r2SCAN+rVV10 predicts that a parallel-plate capacitor of wurtzite-type Al0.67Sc0.33N(0001) with both Mo(110) plates grounded (8 cation planes thick, ordered alloy with zigzag chains of the rarer cation, bcc Mo strained to fit the film, abrupt single-domain model, with Al in place of all the outermost cations at its top interface, polarized away from the top interface, planes counted from the interface that the polarization points away from) (remark: not checked against measurements) has an out-of-plane polar cation-anion offset in cation plane 1 of 0.48 Å, an out-of-plane polar cation-anion offset in cation plane 2 of 0.51 Å, an out-of-plane polar cation-anion offset in cation plane 3 of 0.53 Å, an out-of-plane polar cation-anion offset in cation plane 4 of 0.52 Å, an out-of-plane polar cation-anion offset in cation plane 5 of 0.52 Å and an out-of-plane polar cation-anion offset in cation plane 6 of 0.52 Å. r2SCAN+rVV10 predicts that a shorted capacitor of polar (Pca21) Hf0.5Zr0.5O2 (001) between W(110) electrodes (8 cation planes thick, ordered alloy, bcc W strained to fit the film, abrupt single-domain model, polarization counted from cubic fluorite, with Mo in place of all the outermost cations and 1 O added for each outermost cation at its top interface, polarized away from the top interface, planes counted from the interface that the polarization points away from) (remark: not checked against measurements) has an out-of-plane polar cation-anion offset in cation plane 1 of 0.11 Å, an out-of-plane polar cation-anion offset in cation plane 2 of 0.27 Å, an out-of-plane polar cation-anion offset in cation plane 3 of 0.27 Å, an out-of-plane polar cation-anion offset in cation plane 4 of 0.28 Å, an out-of-plane polar cation-anion offset in cation plane 5 of 0.29 Å and an out-of-plane polar cation-anion offset in cation plane 6 of 0.29 Å. r2SCAN+rVV10 predicts that a shorted capacitor of wurtzite Zn0.67Mg0.33O (0001) between W(110) electrodes (8 cation planes thick, ordered alloy with zigzag chains of the rarer cation, bcc W strained to fit the film, single domain, planes counted from the interface that the polarization points away from) (remark: not checked against measurements; the electrode is strained by up to 5.7%; an interface reacted) has an out-of-plane polar cation-anion offset in cation plane 1 of 0.85 Å, an out-of-plane polar cation-anion offset in cation plane 2 of 0.65 Å, an out-of-plane polar cation-anion offset in cation plane 3 of 0.63 Å, an out-of-plane polar cation-anion offset in cation plane 4 of 0.62 Å, an out-of-plane polar cation-anion offset in cation plane 5 of 0.62 Å and an out-of-plane polar cation-anion offset in cation plane 6 of 0.61 Å. r2SCAN+rVV10 predicts that the Ru(0001)/w-Al0.67Sc0.33N(0001)/Ru(0001) junction in short circuit (8 cation planes thick, ordered alloy with zigzag chains of the rarer cation, hcp Ru strained to fit the film, abrupt single-domain model, with 1 N added for each outermost cation at its top interface, polarized toward the top interface, planes counted from the interface that the polarization points away from) (remark: not checked against measurements) has an out-of-plane polar cation-anion offset in cation plane 1 of 0.51 Å, an out-of-plane polar cation-anion offset in cation plane 2 of 0.51 Å, an out-of-plane polar cation-anion offset in cation plane 3 of 0.52 Å, an out-of-plane polar cation-anion offset in cation plane 4 of 0.52 Å, an out-of-plane polar cation-anion offset in cation plane 5 of 0.52 Å and an out-of-plane polar cation-anion offset in cation plane 6 of 0.52 Å. r2SCAN+rVV10 predicts that a shorted parallel-plate capacitor made of (0001)-oriented WZ Al0.67Sc0.33N and (111)-oriented, titanium-terminated TiN electrodes (8 cation planes thick, ordered alloy with zigzag chains of the rarer cation, rock-salt TiN strained to fit the film, single domain, with 1/3 O added for each outermost cation at its top interface, polarized toward the top interface, planes counted from the interface that the polarization points away from) (remark: not checked against measurements; the electrode is strained by up to 5.6%) has an out-of-plane polar cation-anion offset in cation plane 1 of 0.63 Å, an out-of-plane polar cation-anion offset in cation plane 2 of 0.52 Å, an out-of-plane polar cation-anion offset in cation plane 3 of 0.53 Å, an out-of-plane polar cation-anion offset in cation plane 4 of 0.54 Å, an out-of-plane polar cation-anion offset in cation plane 5 of 0.53 Å and an out-of-plane polar cation-anion offset in cation plane 6 of 0.53 Å.